First-principles data

trigonal GaAl3P3As(11-20) [P3m1], 7.8 Å film; PET-MAD-S 1.6 (machine-learned potential); surface energy: 0.83 J m-2
monoclinic Ag7Au2Cu [Pm]; PET-OMat-S (machine-learned potential); volume per atom: 17.3 A^3/atom
B2 TiRu, substitutional Sc on the Ru site (Sc_{Ru}), 25% Sc; r²SCAN; lattice parameter a: 3.131 Å; average distance from the impurity site to the 8 nearest atoms: 2.712 Å; lattice volume change on a per-atom basis: 6.497 %
Cs2RbTaS2Se2 [Fmm2]; r²SCAN; electron effective mass: 0.93 mₑ
monoclinic Ga4VO8 [C2/m], substitutional Sn on the Ga site (Sn_{Ga}) (4-fold site), 1 in 8; LDA; net spin magnetisation per cell: 2.945 μB; maximum local spin moment: 1.326 μB
Mn2CoSi [Pmmm], Ge substituting for Si, 1 in 8; PBEsol; N(E) within ~0.4 eV of EF: 0.695 states/eV per atom; spin polarization near EF: 62.20 %; net spin magnetisation per cell: 23.98 μB; maximum local spin moment: 2.586 μB
Sn5BiSe6 [C2/m]; HSE06; N(E) within ~0.4 eV of EF: 0.284 states/eV per atom
tetragonal CoNi2Al2 [I4/mmm]; PBEsol; formation enthalpy: -0.52 eV per atom
monoclinic ZrTi3Pt4Si4 [Pm]; rVV10; N(E) within ~0.4 eV of EF: 0.429 states/eV per atom
orthorhombic Hf2CrN3(001) [Immm], 18.4 Å film; HSE06; computed VBM–CBM gap: 0.00 eV
monoclinic SrYAuSe2S [Pm]; PBEsol; volume per atom: 24.4 A^3/atom
rhombohedral SrRhF6(11-20) [R-3m], 3.6 Å film; CHGNet 0.3.0 (machine-learned potential); surface energy: 0.10 J m-2
cubic Hf3V [Fm-3m]; r²SCAN (remark: doubtful: the cell is unstable against strain in DFT); bulk modulus K: 130 GPa
In3Ga4AlN8 [R3m], Pb substituting for In (site 2 of 3), 1 in 9; r²SCAN; energy of substitution: 2.46 eV
rhombohedral BaRh2Zn(11-20) [R3m], 10.9 Å film; r²SCAN; surface energy: 1.19 J m-2
YScInN3 [Pmmn], (010) surface, 7.1 Å film; r²SCAN; ionization energy: 3.90 eV
cubic NaTl2AlF6 [Fm-3m], substitutional Zn on the Tl site (Zn_{Tl}), 1 in 8; HSE06; lattice parameter a: 8.411 Å; lattice volume change on a per-atom basis: -0.194 %
Co8AlB3 [P422]; r²SCAN; net magnetic moment μ: 0.91 μB/atom
UFe2Si2 [I4/mmm], Mn substituting for Fe, 1 in 10; PBEsol; lattice parameter a: 3.916 Å; lattice constant c: 9.140 Å; average distance from the impurity site to the 4 nearest atoms: 2.262 Å; lattice volume change on a per-atom basis: 0.479 %
GaS [R-3m], Sb substituting for S, 1 in 26; PET-MAD-S 1.6 (machine-learned potential) (remark: doubtful: it includes the strain energy of another functional's geometry); energy of substitution: 2.43 eV
Ti2FePt [P4/mmm], (110) surface, 10.1 Å film; HSE06 (remark: doubtful: it includes the strain energy of another functional's geometry); surface energy: 2.36 J m-2
FeCoSi, film, in (010) orientation,, about 7 Å thick, with Rh for the outermost Co; PBEsol; N(E) within ~0.2 eV of EF: 0.824 states/eV per atom; spin polarization near EF: -28.75 %; maximum local spin moment: 2.489 μB
tetragonal NiFe(100) [P4/nmm], 7.3 Å film; LDA; electron work function: 4.67 eV
orthorhombic Ba4BiI5 [Immm], neutral I vacancy (V_{I}) (4-fold site), 30-atom cell, from the pure elements; PBEsol; E_form: 3.63 eV
orthorhombic Ag2S3(100) [Fdd2], 12.0 Å film; r²SCAN; ionization energy: 5.63 eV
trigonal Pt7Ni2 [P-31m]; EAM (force field); volume per atom: 14.0 A^3/atom
tetragonal TiIr2Ga [I4/mmm]; r²SCAN; formation enthalpy: -0.88 eV per atom
orthorhombic MgCd2Zn2S5(100) [Imm2], 7.9 Å film; LDA (remark: doubtful: it includes the strain energy of another functional's geometry); surface energy: 0.63 J m-2
monoclinic AsTe2 [C2/m]; vdW-DF-cx (remark: doubtful: it includes the strain energy of another functional's geometry); formation enthalpy: 0.08 eV per atom
211 MAX phase V2AlC, substitutional Si on the C site (Si_{C}), 1 in 8; PBEsol; energy of substitution: 4.09 eV
rhombohedral LaPdAuIn [R3m]; r²SCAN; formation enthalpy: -0.79 eV per atom
monoclinic MgCd2Te3(010) [Cc], 20.6 Å film; rMS-RPBEl; ionization energy: 5.37 eV